Simulation summary

Task: estimate the r²SCAN + spin-orbit coupling + Boltzmann transport with a constant relaxation time result for Ca₅Pd₂ (No. 15) (r2SCAN-relaxed structure, b < c < a) (remark: the same calculation in r2SCAN missed its lab check on Hall coefficients for a constant mean free path).
Answer: direction-averaged initial slope dρ_H/dB of the ordinary Hall resistivity at 295 K (negative if electron-like) -3.81 ×10⁻¹⁰ m³/C

Task: estimate the LAK + Boltzmann transport with a constant relaxation time result for Ru2Si (Pnma) (r2SCAN structure, axes b < a < c) (remark: the same calculation in r2SCAN missed its lab check on Hall coefficients for a constant mean free path; a component's sign depends on the scattering that is assumed).
Answer: 295 K ordinary Hall coeff. (low field, B along a, − for electrons, + for holes) 3.44 ×10⁻¹⁰ m³/C, low-field Hall coefficient R0 for H ∥ b at T = 295 K 1.12 ×10⁻¹⁰ m³/C, ordinary weak-field Hall coefficient at 295 K with the field along the c axis (negative for electron-like carriers) 0.588 ×10⁻¹⁰ m³/C and direction-averaged initial slope dρ_H/dB of the ordinary Hall resistivity at 295 K (negative if electron-like) 1.72 ×10⁻¹⁰ m³/C

Task: estimate the PBEsol + Boltzmann transport with a constant relaxation time result for LaAlSi₂ (No. 164) (relaxed using the r2SCAN functional) (remark: the same calculation in r2SCAN missed its lab check on Hall coefficients for a constant mean free path; so anisotropic that a polycrystal's value can lie far from the mean).
Answer: 295 K ordinary Hall coeff. (low field, B along a, − for electrons, + for holes) -2.43 ×10⁻¹⁰ m³/C, ordinary weak-field Hall coefficient at 295 K with the field along the c axis (negative for electron-like carriers) -6.19 ×10⁻¹⁰ m³/C and direction-averaged initial slope dρ_H/dB of the ordinary Hall resistivity at 295 K (negative if electron-like) -3.68 ×10⁻¹⁰ m³/C

Task: estimate the PBEsol + Boltzmann transport with a constant mean free path result for Lu₅Ir₂ (No. 15) (r2SCAN-relaxed structure, b < c < a) (remark: the same calculation in r2SCAN missed its lab check).
Answer: direction-averaged initial slope dρ_H/dB of the ordinary Hall resistivity at 295 K (negative if electron-like) -4.96 ×10⁻¹⁰ m³/C

Q: What does LAK + Boltzmann transport with a constant relaxation time give for LaPdHg (No. 189) (relaxed using the r2SCAN functional) (remark: the same calculation in r2SCAN missed its lab check on Hall coefficients for a constant mean free path)?
A: The 295 K ordinary Hall coeff. (low field, B along a, − for electrons, + for holes) is -3.07 ×10⁻¹⁰ m³/C, the ordinary weak-field Hall coefficient at 295 K with the field along the c axis (negative for electron-like carriers) is 0.312 ×10⁻¹⁰ m³/C and the direction-averaged initial slope dρ_H/dB of the ordinary Hall resistivity at 295 K (negative if electron-like) is -1.95 ×10⁻¹⁰ m³/C.

Q: What does r²SCAN + spin-orbit coupling + Boltzmann transport with a constant mean free path give for half-Heusler MgAuSn (No. 216) (relaxed using the r2SCAN functional) (remark: the same calculation in r2SCAN missed its lab check)?
A: The ordinary RH (295 K, B → 0) is 2.57 ×10⁻¹⁰ m³/C.

Task: estimate the LAK + Boltzmann transport with a constant mean free path result for BaMg₂Ge₂ (No. 139) (relaxed using the r2SCAN functional) (remark: the same calculation in r2SCAN missed its lab check; the mean Hall coefficient's sign depends on the scattering that is assumed).
Answer: 295 K ordinary Hall coeff. (low field, B along a, − for electrons, + for holes) 11.1 ×10⁻¹⁰ m³/C, ordinary weak-field Hall coefficient at 295 K with the field along the c axis (negative for electron-like carriers) -6.08 ×10⁻¹⁰ m³/C and direction-averaged initial slope dρ_H/dB of the ordinary Hall resistivity at 295 K (negative if electron-like) 5.35 ×10⁻¹⁰ m³/C

Q: What does LAK + Boltzmann transport with a constant mean free path give for ZrPtSi (No. 62) (structure optimized with r2SCAN, axes chosen so that c > a > b) (remark: the same calculation in r2SCAN missed its lab check; the mean Hall coefficient's sign depends on the scattering that is assumed)?
A: The 295 K ordinary Hall coeff. (low field, B along a, − for electrons, + for holes) is -154 ×10⁻¹⁰ m³/C, the low-field Hall coefficient R0 for H ∥ b at T = 295 K is 68.0 ×10⁻¹⁰ m³/C, the ordinary weak-field Hall coefficient at 295 K with the field along the c axis (negative for electron-like carriers) is 83.7 ×10⁻¹⁰ m³/C and the direction-averaged initial slope dρ_H/dB of the ordinary Hall resistivity at 295 K (negative if electron-like) is -0.740 ×10⁻¹⁰ m³/C.

Task: estimate the RPBE + Boltzmann transport with electron-phonon scattering result for α′-Ag3In (Pm-3m) (remark: the same calculation in r2SCAN missed its lab check on Hall coefficients for a constant mean free path).
Answer: ordinary RH (295 K, B → 0) -0.418 ×10⁻¹⁰ m³/C and phonon-limited Hall mobility μH at 295 K 6.1 cm2/V·s

Q: What does r²SCAN + spin-orbit coupling + Boltzmann transport with a constant relaxation time give for IrTe₂ (No. 5) (structure optimized with r2SCAN, axes chosen so that c > a > b) (remark: the same calculation in r2SCAN missed its lab check on Hall coefficients for a constant mean free path; without dispersion, so weakly bound layers or chains may lie too far apart; the mean Hall coefficient's sign depends on the scattering that is assumed; so anisotropic that a polycrystal's value can lie far from the mean)?
A: The direction-averaged initial slope dρ_H/dB of the ordinary Hall resistivity at 295 K (negative if electron-like) is -5.34 ×10⁻¹⁰ m³/C.

Q: What does HSE06 + Boltzmann transport with a constant relaxation time give for L10 PdZn (relaxed using the r2SCAN functional) (remark: the same calculation in r2SCAN missed its lab check on Hall coefficients for a constant mean free path; the mean Hall coefficient's sign depends on the scattering that is assumed; so anisotropic that a polycrystal's value can lie far from the mean)?
A: The 295 K ordinary Hall coeff. (low field, B along a, − for electrons, + for holes) is -0.206 ×10⁻¹⁰ m³/C, the ordinary weak-field Hall coefficient at 295 K with the field along the c axis (negative for electron-like carriers) is 1.27 ×10⁻¹⁰ m³/C and the direction-averaged initial slope dρ_H/dB of the ordinary Hall resistivity at 295 K (negative if electron-like) is 0.287 ×10⁻¹⁰ m³/C.

Task: estimate the r²SCAN + Boltzmann transport with a constant relaxation time result for ScNiB₄ (No. 55) (r2SCAN-relaxed structure, c < a < b) (remark: this method missed its lab check on Hall coefficients for a constant mean free path; the mean Hall coefficient's sign depends on the scattering that is assumed; so anisotropic that a polycrystal's value can lie far from the mean).
Answer: 295 K ordinary Hall coeff. (low field, B along a, − for electrons, + for holes) 0.028 ×10⁻¹⁰ m³/C, low-field Hall coefficient R0 for H ∥ b at T = 295 K -0.898 ×10⁻¹⁰ m³/C, ordinary weak-field Hall coefficient at 295 K with the field along the c axis (negative for electron-like carriers) 5.41 ×10⁻¹⁰ m³/C and direction-averaged initial slope dρ_H/dB of the ordinary Hall resistivity at 295 K (negative if electron-like) 1.51 ×10⁻¹⁰ m³/C

Q: What does LAK + Boltzmann transport with a constant mean free path give for Li₂AgAl (No. 216) (relaxed using the r2SCAN functional) (remark: the same calculation in r2SCAN missed its lab check)?
A: The ordinary RH (295 K, B → 0) is 0.624 ×10⁻¹⁰ m³/C.

Task: estimate the LAK + Boltzmann transport with a constant mean free path result for NbVP (No. 62) (structure optimized with r2SCAN, axes chosen so that c > a > b) (remark: the same calculation in r2SCAN missed its lab check).
Answer: 295 K ordinary Hall coeff. (low field, B along a, − for electrons, + for holes) -2.84 ×10⁻¹⁰ m³/C, low-field Hall coefficient R0 for H ∥ b at T = 295 K -1.03 ×10⁻¹⁰ m³/C, ordinary weak-field Hall coefficient at 295 K with the field along the c axis (negative for electron-like carriers) -1.12 ×10⁻¹⁰ m³/C and direction-averaged initial slope dρ_H/dB of the ordinary Hall resistivity at 295 K (negative if electron-like) -1.66 ×10⁻¹⁰ m³/C

Q: What does LAK + Boltzmann transport with a constant relaxation time give for YB₂C₂ (No. 127) (relaxed using the r2SCAN functional) (remark: the same calculation in r2SCAN missed its lab check on Hall coefficients for a constant mean free path)?
A: The 295 K ordinary Hall coeff. (low field, B along a, − for electrons, + for holes) is -2.34 ×10⁻¹⁰ m³/C, the ordinary weak-field Hall coefficient at 295 K with the field along the c axis (negative for electron-like carriers) is -2.87 ×10⁻¹⁰ m³/C and the direction-averaged initial slope dρ_H/dB of the ordinary Hall resistivity at 295 K (negative if electron-like) is -2.52 ×10⁻¹⁰ m³/C.

Q: What does HSE06 + Boltzmann transport with a constant relaxation time give for SrAg2 (Imma) (r2SCAN structure, axes a < b < c) (remark: the same calculation in r2SCAN missed its lab check on Hall coefficients for a constant mean free path)?
A: The 295 K ordinary Hall coeff. (low field, B along a, − for electrons, + for holes) is -4.72 ×10⁻¹⁰ m³/C, the low-field Hall coefficient R0 for H ∥ b at T = 295 K is -2.68 ×10⁻¹⁰ m³/C, the ordinary weak-field Hall coefficient at 295 K with the field along the c axis (negative for electron-like carriers) is -1.69 ×10⁻¹⁰ m³/C and the direction-averaged initial slope dρ_H/dB of the ordinary Hall resistivity at 295 K (negative if electron-like) is -3.03 ×10⁻¹⁰ m³/C.

Task: estimate the r²SCAN + Boltzmann transport with a constant mean free path result for Ni₂SbTe₂ (No. 194) (relaxed using the r2SCAN functional) (remark: this method missed its lab check; without dispersion, so weakly bound layers or chains may lie too far apart; a component's sign depends on the scattering that is assumed; the bands' parts of the mean Hall coefficient nearly cancel, so unequal scattering could change even its sign; so anisotropic that a polycrystal's value can lie far from the mean).
Answer: 295 K ordinary Hall coeff. (low field, B along a, − for electrons, + for holes) -0.476 ×10⁻¹⁰ m³/C, ordinary weak-field Hall coefficient at 295 K with the field along the c axis (negative for electron-like carriers) 5.67 ×10⁻¹⁰ m³/C and direction-averaged initial slope dρ_H/dB of the ordinary Hall resistivity at 295 K (negative if electron-like) 1.57 ×10⁻¹⁰ m³/C

Q: What does r²SCAN + Boltzmann transport with a constant mean free path give for LiCu₂Si (No. 225) (relaxed using the r2SCAN functional) (remark: this method missed its lab check)?
A: The ordinary RH (295 K, B → 0) is 1.62 ×10⁻¹⁰ m³/C.

Q: What does PBEsol + Boltzmann transport with a constant mean free path give for BaPt₄Ge₁₂ (No. 204) (relaxed using the r2SCAN functional) (remark: the same calculation in r2SCAN missed its lab check)?
A: The ordinary RH (295 K, B → 0) is 4.99 ×10⁻¹⁰ m³/C.

Q: What does PBEsol + Boltzmann transport with electron-phonon scattering give for Heusler Au₂ZrIn (No. 225) (remark: the same calculation in r2SCAN missed its lab check on Hall coefficients for a constant mean free path)?
A: The ordinary RH (295 K, B → 0) is -4.56 ×10⁻¹⁰ m³/C and the phonon-limited Hall mobility μH at 295 K is 19 cm2/V·s.

Q: What does LAK + Boltzmann transport with a constant relaxation time give for Ni2B (I4/mcm) (r2SCAN structure) (remark: the same calculation in r2SCAN missed its lab check on Hall coefficients for a constant mean free path)?
A: The 295 K ordinary Hall coeff. (low field, B along a, − for electrons, + for holes) is 1.28 ×10⁻¹⁰ m³/C, the ordinary weak-field Hall coefficient at 295 K with the field along the c axis (negative for electron-like carriers) is -0.602 ×10⁻¹⁰ m³/C and the direction-averaged initial slope dρ_H/dB of the ordinary Hall resistivity at 295 K (negative if electron-like) is 0.650 ×10⁻¹⁰ m³/C.

Task: estimate the PBEsol + Boltzmann transport with a constant mean free path result for InTaSe₂ (No. 187) (relaxed using the r2SCAN functional) (remark: the same calculation in r2SCAN missed its lab check; the lattice has imaginary phonons at 295 K in one or more functionals; a component's sign depends on the scattering that is assumed).
Answer: 295 K ordinary Hall coeff. (low field, B along a, − for electrons, + for holes) 7.63 ×10⁻¹⁰ m³/C, ordinary weak-field Hall coefficient at 295 K with the field along the c axis (negative for electron-like carriers) -0.495 ×10⁻¹⁰ m³/C and direction-averaged initial slope dρ_H/dB of the ordinary Hall resistivity at 295 K (negative if electron-like) 4.92 ×10⁻¹⁰ m³/C

Task: estimate the LAK + Boltzmann transport with a constant mean free path result for NbSn₂ (No. 70) (relaxed using the r2SCAN functional, a the shortest axis and c the longest) (remark: the same calculation in r2SCAN missed its lab check; a component's sign depends on the scattering that is assumed).
Answer: 295 K ordinary Hall coeff. (low field, B along a, − for electrons, + for holes) -1.43 ×10⁻¹⁰ m³/C, low-field Hall coefficient R0 for H ∥ b at T = 295 K 2.95 ×10⁻¹⁰ m³/C, ordinary weak-field Hall coefficient at 295 K with the field along the c axis (negative for electron-like carriers) -3.20 ×10⁻¹⁰ m³/C and direction-averaged initial slope dρ_H/dB of the ordinary Hall resistivity at 295 K (negative if electron-like) -0.560 ×10⁻¹⁰ m³/C

Q: What does HSE06 + Boltzmann transport with a constant mean free path give for Ni13In9 (C2/m) (r2SCAN structure, axes b < c < a) (remark: the same calculation in r2SCAN missed its lab check)?
A: The direction-averaged initial slope dρ_H/dB of the ordinary Hall resistivity at 295 K (negative if electron-like) is -1.61 ×10⁻¹⁰ m³/C.